First-principles data

crystal  space group  method  n(Ga 4s) per atom summed over filled states  gallium 4s band centre (filled states only, Fermi level at zero) [eV]  n(Ga 4p) per atom summed over filled states  gallium 4p band centre (filled states only, Fermi level at zero) [eV]  n(Ge 4s) per atom summed over filled states  germanium 4s band centre (filled states only, Fermi level at zero) [eV]
Ca2Ga5Ge  Cmcm  r2SCAN  1.1  -6.88  2.3  -3.64  1.3  -8.97